DFT results

| compound | space group | system | theory | remark | result | experiment |
|---|---|---|---|---|---|---|
| Cu<sub>2</sub>ZnSnTeSe<sub>3</sub> | Cm | conduction electrons | r²SCAN+SOC | The undoped crystal's own electrons and holes change the coefficient by 10 μV/K or more up to 10¹⁹ per cm³ at 300 K, up to 10¹⁹ at 600 K and up to 10²⁰ at 900 K, and the second set's often at heavier doping and lower temperature too. Those values hang on the overlap, and on giving electrons and holes the same relaxation time. r2SCAN can close a real gap. HSE06 gives these bands a gap of 0.48 eV | absolute Seebeck coefficient S(T = 900 K) at doping level N = 1e+18 cm⁻³ -40 μV/K; absolute Seebeck coefficient S(T = 900 K) at doping level N = 1e+19 cm⁻³ -53 μV/K; absolute Seebeck coefficient S(T = 900 K) at doping level N = 1e+20 cm⁻³ -117 μV/K | - |
| SrCa3Ge2 | Pmc21 | - | r2SCAN | - | C11 72.0 GPa; C12 30.2 GPa; C13 19.1 GPa; C22 65.9 GPa; C23 20.8 GPa; C33 60.4 GPa | - |
| InAlSeS2 | Cmc21 | - | r²SCAN+rVV10 and r²SCAN | - | C11 106 GPa; C12 19.0 GPa; C13 31.2 GPa; C22 37.6 GPa; C23 13.7 GPa; C33 124 GPa | - |
| La<sub>3</sub>Ni<sub>4</sub>Ga<sub>2</sub> | C2/m | - | r2SCAN | - | resistivity ρ at 300 K 99 micro-ohm cm | - |
| Y2Si2O7 | P21/m | electrons | HSE06+SOC | - | absolute Seebeck coefficient S(T = 300 K) at doping level N = 1e+18 cm⁻³ -399 μV/K; absolute Seebeck coefficient S(T = 300 K) at doping level N = 1e+19 cm⁻³ -208 μV/K; absolute Seebeck coefficient S(T = 300 K) at doping level N = 1e+20 cm⁻³ -66 μV/K | - |
| In<sub>3</sub>AsP<sub>2</sub> | Cc | - | r²SCAN+rVV10 and r²SCAN | signs depend on the cell's orientation | piezoelectric strain coefficient d<sub>31</sub> 0.0 pC/N; piezoelectric strain coefficient d<sub>32</sub> 0.0 pC/N; piezoelectric strain coefficient d<sub>33</sub> 0.0 pC/N; piezoelectric strain coefficient d<sub>35</sub> 0.0 pC/N | - |
| BaYCuCoO<sub>5</sub> | P4mm | - | r²SCAN+U and HSE06 | - | highest longitudinal-optic (LO) polar mode frequency 666 cm⁻¹ | - |
| Li₂RuF₆ | No. 136 | - | r2SCAN | - | mean vibrational wavenumber of the Li sublattice 336 cm⁻¹; mean vibrational wavenumber of the Ru sublattice 273 cm⁻¹; mean vibrational wavenumber of the F sublattice 318 cm⁻¹ | - |
| YMoB<sub>4</sub> | Pbam | absolute temperature 600 K | r2SCAN | - | lattice thermal conductivity 17 W/(m K); lattice thermal conductivity without isotope scattering 18 W/(m K); κ<sub>L</sub> at 100 nm grain size 9.3 W/(m K); thermal diffusivity α (lattice only) 4.9 mm²/s; constant-volume heat capacity 3.45 MJ/(m³ K); anharmonic linewidth/frequency (heat-capacity-weighted, %) 1.0 | - |
| Ge<sub>2</sub>SeS | R3m | absolute temperature 300 K | r²SCAN+rVV10 | - | frequency ω at which the normalized cumulative κ<sub>L</sub> of 100 nm grains reaches 50% 72 cm⁻¹; frequency ω at which the normalized cumulative κ<sub>L</sub> of 100 nm grains reaches 90% 110 cm⁻¹ | - |
| AlP2O6F | C2/c | - | HSE06 | - | optical permittivity ε<sub>opt</sub> 2.30; refraction index 1.52; birefringence magnitude 0.006; reflectance in the transparent region below the gap 0.042; high-frequency polarizability α<sub>∞</sub> 8.92 Å³ per formula unit | - |
| TlFeBr<sub>4</sub> | Pnna | - | r²SCAN+U+rVV10 | without LO-TO splitting | highest phonon wavenumber at q = 0 (without LO–TO splitting) 300 cm⁻¹ | - |
| WMo2Se2S4 | P3m1 | - | r²SCAN+rVV10 | - | E<sub>form</sub> -0.8 eV per atom | - |
| BiCdO<sub>2</sub>Cl | P2<sub>1</sub>/m | absolute temperature 300 K | r²SCAN+rVV10 | - | lattice thermal conductivity along the a axis 1.2 W/(m K); lattice contribution to the b-axis thermal conductivity 3.8 W/(m K); κ<sub>ph</sub> ∥ c 2.6 W/(m K) | - |
| SrBr<sub>2</sub> (strontium dibromide) | Pnma | hole transport | r²SCAN+SOC | - | absolute Seebeck coefficient S(T = 900 K) at doping level N = 1e+18 cm⁻³ 793 μV/K; absolute Seebeck coefficient S(T = 900 K) at doping level N = 1e+19 cm⁻³ 595 μV/K; absolute Seebeck coefficient S(T = 900 K) at doping level N = 1e+20 cm⁻³ 397 μV/K; absolute Seebeck coefficient S(T = 900 K) at doping level N = 1e+21 cm⁻³ 203 μV/K | - |
| MnTi(BO3)2 | R-3 | - | r²SCAN+U and HSE06 | - | ν of the strongest IR band 1205 cm⁻¹; IR intensity of the most intense mode 6805 km/mol; total infrared intensity 13211 km/mol; highest longitudinal-optic (LO) polar mode frequency 1397 cm⁻¹ | - |
| ZrS<sub>2</sub> (zirconium disulphide) | R-3m | conduction electrons | HSE06+SOC | - | absolute Seebeck coefficient S(T = 900 K) at doping level N = 1e+18 cm⁻³ -686 μV/K; absolute Seebeck coefficient S(T = 900 K) at doping level N = 1e+19 cm⁻³ -489 μV/K; absolute Seebeck coefficient S(T = 900 K) at doping level N = 1e+20 cm⁻³ -294 μV/K; absolute Seebeck coefficient S(T = 900 K) at doping level N = 1e+21 cm⁻³ -125 μV/K | - |
| CaO2 | Pna21 | at 300 K | r2SCAN | - | 50% thermal conductivity accumulation frequency 106 cm⁻¹; 90% thermal conductivity accumulation frequency 236 cm⁻¹ | - |
| ZnTi4N3 | P63/mmc | - | r2SCAN | - | superconducting gap Δ 0.75 meV; relative spread of SC gap values 150 %; λ<sub>L</sub> 83 nm; superconducting coherence length 45 nm; γ (with electron-phonon mass enhancement) 17 mJ/(K² mol of formula units); density of states at the Fermi level for both spins 0.53 per eV per atom | - |
| Cu2BeSnSe4 | I-4 | electrons | r²SCAN+SOC | The undoped crystal's own electrons and holes change the coefficient by 10 μV/K or more up to 10¹⁸ per cm³ at 600 K and up to 10¹⁹ at 900 K, and the second set's often at heavier doping and lower temperature too. Those values hang on the gap, and on giving electrons and holes the same relaxation time. r2SCAN usually makes a gap too narrow. HSE06 gives these bands a gap of 1.12 eV | absolute Seebeck coefficient S(T = 900 K) at doping level N = 1e+18 cm⁻³ -195 μV/K; absolute Seebeck coefficient S(T = 900 K) at doping level N = 1e+19 cm⁻³ -283 μV/K; absolute Seebeck coefficient S(T = 900 K) at doping level N = 1e+20 cm⁻³ -184 μV/K; absolute Seebeck coefficient S(T = 900 K) at doping level N = 1e+21 cm⁻³ -73 μV/K | - |
| Eu<sub>3</sub>GaO<sub>6</sub> | Cmc2<sub>1</sub> | absolute temperature 300 K | r2SCAN | - | lattice thermal conductivity along the a axis 5.0 W/(m K); lattice contribution to the b-axis thermal conductivity 4.3 W/(m K); κ<sub>ph</sub> ∥ c 6.9 W/(m K) | - |
| half-Heusler LiZnAs | F-43m | - | r2SCAN | - | static ε<sub>r</sub> 16 | static permittivity = 10 (zincblende) |
| LaCrSbO<sub>6</sub> | Cc | - | r²SCAN+U | - | volume per atom 13 Å^3/atom | - |
| SrLaAgSe2S | Cmcm | - | r²SCAN+SOC | - | 900 K conductivity-to-relaxation-time ratio (undoped) 4e-05 ×10¹⁸ per Ω m s | - |